- C6H14Ge3N2O6 (P21212): r²SCAN+rVV10 ΔH_f -0.67 eV/atom
- Y4GaCBi (Cmcm): r2SCAN ΔH_f -0.73 eV/atom
- FrH2AsO4 (Fdd2): r²SCAN shifted to the HSE06 gap absorption threshold for vertical transitions at α = 1 μm⁻¹ 6.17 eV, computed energy difference ΔE (absorption onset minus band gap) 0.38 eV, absorption threshold for vertical transitions at α = 10 μm⁻¹ 7.08 eV, 589 nm absorption coefficient due to k-conserving transitions 0.00 per μm, ideal solar cell efficiency η (thickness L = 0.5 μm, direct absorption) 0.0 %
- magnesium niobium nitride (Mg2NbN3) (C2/c): r2SCAN modulus of rigidity (G) 76.2 GPa, elastic modulus 197 GPa, Poisson's ratio (μ) 0.29, calculated density 4.14 g cm⁻³, incompressibility K 155 GPa, A_U 1.6
- Zr2Ni2In intermetallic (P42/mnm): r2SCAN In 5p electron count per atom (filled states) 2.5, centre of gravity of the occupied In 5p states with respect to the Fermi energy -2.77 eV
- Ba2CaPd9 (R-3m): r2SCAN average volume per atom 19.7 Å³/atom
- Cs2HBO2 (Cmc21): r2SCAN energy spacing of the two uppermost valence bands 0.00 eV
- strontium palladium gold germanide (Sr2PdAu3Ge4) (P-4m2): r2SCAN 11 component of the elastic stiffness tensor in Voigt notation 118 GPa, 12 component of the elastic stiffness tensor in Voigt notation 48.5 GPa, 13 component of the elastic stiffness tensor in Voigt notation 76.1 GPa, 33 component of the elastic stiffness tensor in Voigt notation 117 GPa, 66 component of the elastic stiffness tensor in Voigt notation 21.4 GPa
- BaSrSiSe4 (P21/m): r²SCAN+rVV10 average Ba Bader charge 1.50 e, average Sr Bader charge 1.54 e, average Si Bader charge 2.27 e, average Se Bader charge -1.33 e
- Sc6C2ON2 (C2/m): r2SCAN imaginary part of the interband dielectric function at 0.5 eV 9.1, imaginary part of the interband dielectric function at 0.75 eV 6.9, imaginary part of the interband dielectric function at 1 eV 8.4, imaginary part of the interband dielectric function at 1.25 eV 9.7, imaginary part of the interband dielectric function at 1.5 eV 10, imaginary part of the interband dielectric function at 2 eV 8.7
- potassium silver cadmium chloride (KAgCd2Cl6) (C2/c): r²SCAN+rVV10 average K Bader charge 0.86 e, average Ag Bader charge 0.59 e, average Cd Bader charge 1.18 e, average Cl Bader charge -0.64 e
- Li6Eu5Sn9 intermetallic (Cmcm): r2SCAN nearest-neighbour Li–Sn distance 2.78 Å, nearest-neighbour Li–Eu distance 3.28 Å, nearest-neighbour Eu–Sn distance 3.32 Å
- SrIn2Sn2 (P-3m1): r2SCAN DOS(E_F) (with SOC) 0.19 per eV per atom
- CsGaNpBr6 (P312): r²SCAN+U average QTAIM atomic volume of Cs 41.3 Å³, average QTAIM atomic volume of Ga 24.1 Å³, average QTAIM atomic volume of Np 19.8 Å³, average QTAIM atomic volume of Br 42.6 Å³
- Sr2Rh2Sn (Fdd2): r2SCAN average Sr Bader charge 1.31 e, average Rh Bader charge -1.20 e, average Sn Bader charge -0.21 e
- hafnium nickel germanide (Hf2Ni6Ge) (P-3m1): r2SCAN absolute value of eQV_zz/h at the nickel nucleus 10.4 MHz, highest nuclear quadrupole resonance frequency of nickel 5.33 MHz, electric field gradient V_zz at Ge -6.85 ×10²¹ V/m², germanium electric field gradient (EFG) asymmetry parameter 0.00, absolute value of eQV_zz/h at the germanium nucleus 32.5 MHz, highest nuclear quadrupole resonance frequency of germanium 5.41 MHz